First-principles data

Al1 In1 Pt4 Sc2 [P$\bar{3}$m1] by r²SCAN -> imaginary part of the interband dielectric function at 3 eV 13, imaginary part of the interband dielectric function at 5 eV 6.8
Sn3TeSe2 [Immm] by r²SCAN+rVV10 -> imaginary part of the interband dielectric function at 3 eV 17, imaginary part of the interband dielectric function at 5 eV 3.3
Ag2 Al1 Zr1 [Fm$\bar{3}$m] by r²SCAN -> imaginary part of the interband dielectric function at 0.5 eV 1.5, imaginary part of the interband dielectric function at 0.75 eV 6.6, imaginary part of the interband dielectric function at 1 eV 13, imaginary part of the interband dielectric function at 1.25 eV 17, imaginary part of the interband dielectric function at 1.5 eV 19, imaginary part of the interband dielectric function at 2 eV 13
Y2Ag2Zn3 [C2/m] by r²SCAN -> imaginary part of the interband dielectric function at 3 eV 7.1, imaginary part of the interband dielectric function at 5 eV 5.9
Bi1 Te5 Y5 [C2/m] by r²SCAN+rVV10 -> imaginary part of the interband dielectric function at 3 eV 8.0, imaginary part of the interband dielectric function at 5 eV 8.9
Fe2Co2NiIrAl2 [P-4m2] by r²SCAN -> imaginary part of the interband dielectric function at 3 eV 14, imaginary part of the interband dielectric function at 5 eV 6.5
Au6 Cu1 Zn1 [P4/mmm] by r²SCAN -> imaginary part of the interband dielectric function at 3 eV 9.9, imaginary part of the interband dielectric function at 5 eV 4.7
Fe3 Hf1 Ta2 [P4/mmm] by r²SCAN -> imaginary part of the interband dielectric function at 3 eV 22, imaginary part of the interband dielectric function at 5 eV 13